{"compound": "a shorted capacitor of polar (Pca21) HfO2 (001) between W(110) electrodes", "system": "8 cation planes thick, bcc W strained to fit the film, abrupt single-domain model, polarization counted from cubic fluorite, with 1/2 H added for each outermost cation at its top interface, polarized away from the top interface", "method": "TASK on r²SCAN+rVV10 geometries", "remark": "not checked against measurements", "electric field across the film thickness (negative when opposing the polarisation) [MV/cm]": 1.9}
{"compound": "wurtzite-phase Ga0.67Sc0.33N (0001) layer between two grounded Al-terminated NiAl (001) contacts", "system": "8 cation monolayers, alloy ordered with zigzag chains of the minor cation, misfit taken up by straining the CsCl-type NiAl, atomically abrupt interfaces, no domain walls", "method": "LDA on r²SCAN+rVV10 geometries", "remark": "not checked against measurements", "electric field across the film thickness (negative when opposing the polarisation) [MV/cm]": 5.1}